Calculated properties

With HSE, we obtain for orthorhombic strontium molybdate(IV) (SrMoO₃) (space group Imma, orthorhombic) (-0.8% biaxial strain parallel to (001)) (remark: doubtful) a density of states N(E) averaged over approximately EF ± 0.4 eV of 0.301 states/eV per atom, a ΔE vs. the undeformed cell of 1.642 meV per atom and an average of the two in-plane principal stresses (tension taken as positive) of -2.667 GPa.
With GGA-PBEsol, we obtain for rhombohedral Mg₂Pd₉Sc (space group R3̄m, rhombohedral) (keeping the Mg₂ScNi₉ lattice) a density of states N(E) averaged over approximately EF ± 0.4 eV of 0.498 states/eV per atom.
With DFT-LDA, we obtain for CaNi2Sb2O4Se2 (space group I4/mmm) (+2.4% uniaxial strain along [110]) a density of states N(E) averaged over approximately EF ± 0.4 eV of 0.485 states/eV per atom.
With r²SCAN, we obtain for tetragonal Ba₅In₈La₂Sr (space group I4/mmm, tetragonal) a density of states N(E) averaged over approximately EF ± 0.4 eV of 0.631 states/eV per atom.
With HSE, we obtain for Mo2NbW5 (space group Cmmm) (on the lattice of Ta2NbW5) a density of states N(E) averaged over approximately EF ± 0.4 eV of 0.347 states/eV per atom.
With GGA-PBEsol, we obtain for Sn3C6Si5 (space group R3m) a density of states N(E) averaged over approximately EF ± 0.4 eV of 0.195 states/eV per atom.
With TM, we obtain for trigonal S₇SeSn₂Ta₂ (space group P3m1, trigonal) a density of states N(E) averaged over approximately EF ± 0.4 eV of 0.310 states/eV per atom.
With r²SCAN+rVV10, we obtain for monoclinic SSe₇W₃Zr (space group Cm, monoclinic) a density of states N(E) averaged over approximately EF ± 0.4 eV of 0.362 states/eV per atom.
With r²SCAN, we obtain for tetragonal Al₂CoRh (space group P4/mmm, tetragonal) (P4/mmm chemical order, 67% hetero-pairs) (remark: doubtful) a density of states N(E) averaged over approximately EF ± 0.4 eV of 0.257 states/eV per atom, a spin polarization near the Fermi level of 28.92 % and a largest on-site spin moment of 0.810 Bohr magnetons.
Calculations on cubic In₃S₄ (space group Fd3̄m, cubic) with OFR2 yield a density of states N(E) averaged over approximately EF ± 0.4 eV of 0.333 states/eV per atom.
Calculations on cubic Al₄CoFeO₈ (space group F4̄3m, cubic) (keeping the CdCoAl₄O₈ lattice) with HLE17 yield a density of states N(E) averaged over approximately EF ± 0.4 eV of 0.205 states/eV per atom, a spin polarization near the Fermi level of -100 % and a largest on-site spin moment of 3.605 Bohr magnetons.
Calculations on tetragonal Ag₅O₄SbSe (space group P4/nmm, tetragonal) with revTPSS yield a density of states N(E) averaged over approximately EF ± 0.4 eV of 0.118 states/eV per atom.
Calculations on orthorhombic HfInZr₆ (space group Amm2, orthorhombic) (ε_[001] = +1.6%, uniaxial) with HSE yield a density of states N(E) averaged over approximately EF ± 0.4 eV of 0.938 states/eV per atom, a ΔE vs. the undeformed cell of 2.108 meV per atom and a longitudinal stress in uniaxial tension (+) or compression (−) of 1.726 GPa.
With r²SCAN, we obtain for orthorhombic MnPd₁₁ (space group Immm, orthorhombic) (+0.8% biaxial strain parallel to (001)) (remark: not the ground state) a density of states N(E) averaged over approximately EF ± 0.4 eV of 1.114 states/eV per atom, a spin polarization near the Fermi level of -20.83 % and a largest on-site spin moment of 4.226 Bohr magnetons.
With GGA-PBEsol, we obtain for monoclinic Ag₃AuZn (space group Cm, monoclinic) a density of states N(E) averaged over approximately EF ± 0.4 eV of 0.270 states/eV per atom.
Calculations on orthorhombic Nb₃Ni₄Ru₅ (space group Pmmm, orthorhombic) (-3% biaxial strain parallel to (100)) with r²SCAN yield a density of states N(E) averaged over approximately EF ± 0.4 eV of 0.773 states/eV per atom, a ΔE vs. the undeformed cell of 31.41 meV per atom and an average of the two in-plane principal stresses (tension taken as positive) of -13.14 GPa.
Calculations on monoclinic CCdCr₂ (space group Cm, monoclinic) (up-up-down spin configuration) with rVV10 yield a density of states N(E) averaged over approximately EF ± 0.4 eV of 0.893 states/eV per atom and a spin polarization near the Fermi level of 0.64 %.
Calculations on Mo2WVSe5Te3 (space group Pm) (at 6 GPa) with optB88-vdW (remark: doubtful: the average over energy may be far from the value at the Fermi level itself, and can even change the other way) yield a density of states N(E) averaged over approximately EF ± 0.4 eV of 0.344 states/eV per atom.
With GGA-PBEsol, we obtain for tetragonal Co₁₂NbTaTi₂ (space group P4/mmm, tetragonal) (ε_[100] = -0.8%, uniaxial) a density of states N(E) averaged over approximately EF ± 0.4 eV of 1.249 states/eV per atom, a ΔE vs. the undeformed cell of 0.550 meV per atom and a longitudinal stress in uniaxial tension (+) or compression (−) of -1.794 GPa.
With rev-vdW-DF2, we obtain for C10H6As4O4 (space group Fmmm) a density of states N(E) averaged over approximately EF ± 0.4 eV of 0.061 states/eV per atom.
With r²SCAN, we obtain for rhombohedral Au₆BiIn₅ (space group R32, rhombohedral) a density of states N(E) averaged over approximately EF ± 0.4 eV of 0.348 states/eV per atom.
With r²SCAN, we obtain for Ta5CoRu5Pt (space group Imm2) (+6.75% shear strain between [010] and [001]) a density of states N(E) averaged over approximately EF ± 0.4 eV of 0.688 states/eV per atom, a ΔE vs. the undeformed cell of 23.09 meV per atom and a shearing stress (τ) of 7.332 GPa.
With GGA-PBEsol, we obtain for orthorhombic Ag₂Ge₃HgYb₃ (space group Amm2, orthorhombic) (remark: doubtful: the average over energy may be far from the value at the Fermi level itself, and can even change the other way) a density of states N(E) averaged over approximately EF ± 0.4 eV of 4.426 states/eV per atom.
Calculations on trigonal Al₃Cu₅Ir₄ (space group P3m1, trigonal) with HISS+SOC yield a density of states N(E) averaged over approximately EF ± 0.4 eV of 0.302 states/eV per atom.
With GGA-PBEsol, we obtain for Ta3Nb2CrC6 (space group P3m1) a density of states N(E) averaged over approximately EF ± 0.4 eV of 0.399 states/eV per atom, a spin polarization near the Fermi level of 15.24 % and a largest on-site spin moment of 1.714 Bohr magnetons.
With HSE12s, we obtain for tetragonal Hf₉Ni₁₁ (space group I4/m, tetragonal) (under 6 GPa) a density of states N(E) averaged over approximately EF ± 0.4 eV of 0.453 states/eV per atom.
Calculations on TiCo2Ge (space group Fm-3m) with GGA-PBEsol yield a density of states N(E) averaged over approximately EF ± 0.4 eV of 0.554 states/eV per atom, a spin polarization near the Fermi level of -5.03 % and a largest on-site spin moment of 1.006 Bohr magnetons.
Calculations on HfZrSnSe6 (space group R-3) with rev-vdW-DF2 yield a density of states N(E) averaged over approximately EF ± 0.4 eV of 0.211 states/eV per atom.
Calculations on tetragonal Mn₂NbW (space group P4/mmm, tetragonal) (P4/mmm chemical order, 33% hetero-pairs) with HSE yield a density of states N(E) averaged over approximately EF ± 0.4 eV of 0.420 states/eV per atom.
With OFR2, we obtain for monoclinic HgPbTe₂ (space group C2/m, monoclinic) a density of states N(E) averaged over approximately EF ± 0.4 eV of 0.345 states/eV per atom.
Calculations on TiNbMo14 (space group Cmmm) (+3% uniaxial strain along [001]) with r²SCAN yield a density of states N(E) averaged over approximately EF ± 0.4 eV of 0.564 states/eV per atom and a longitudinal stress in uniaxial tension (+) or compression (−) of 7.888 GPa.
With rev-vdW-DF2, we obtain for tetragonal CoCuO₄ (space group I4₁md, tetragonal) a density of states N(E) averaged over approximately EF ± 0.4 eV of 0.708 states/eV per atom, a spin polarization near the Fermi level of -22.90 % and a largest on-site spin moment of 0.852 Bohr magnetons.